DFT results

HSE06 run on HfZrO4 (space group Pc), Sb on Hf's site, net spin 1 μB at charge -4 and 0 μB at charge -5 (remark: one charge is never the lowest (negative U); the same atoms are lower as another defect; an unsure charge correction; such energies were too low in their lab check) finished: vertical photoionization energy for electron emission from charge state -5 = 2.04 eV
r²SCAN on r²SCAN+rVV10 geometries run on glassy Y₂Si₂O₇, reaction Si-O + NH3 → Si-NH2 + H-O of one molecule with one Si-O bond, at the bond with the most stable TS found (remark: barely checked against measurements; a learned potential made the glass; probably about 0.2 eV too low, to judge by coupled cluster on molecules; the search is unsure in glasses with a metal; the attacked bond doesn't fully break; includes the molecule's move from another atom, where it may react more easily) finished: ΔE‡ relative to the molecule's lowest minimum beside the bond = 1.19 eV